Cu2GaAlO4 in R-3m by hybrid DFT (HSE06) -> calculated least direct gap 3.89 eV
norbergite-type Al3BO6 by hybrid DFT (HSE06) -> calculated least direct gap 7.75 eV
GaCsS2-mC16 by hybrid DFT (HSE06) -> calculated least direct gap 4.23 eV, calculated band gap with spin-orbit coupling 4.23 eV, density 3.41 g/cm³, energy above competing phases -47 meV/atom
Mo2V2O11 in C2/m, monoclinic by hybrid DFT (HSE06) -> calculated least direct gap 2.28 eV